Computed values

C at a Σ = 7 (321)[-111] symmetric tilt boundary in BCC Mo, solute swapped for a Mo atom 0.9 Å from the plane of the boundary, one per 0.93 nm² of boundary area
functional: r²SCAN
remark: this method missed its lab check; the solute relaxes over 1 Å off that site
E_seg vs. interstitial solute in bulk Mo (E_seg < 0: segregation favored): -0.45 eV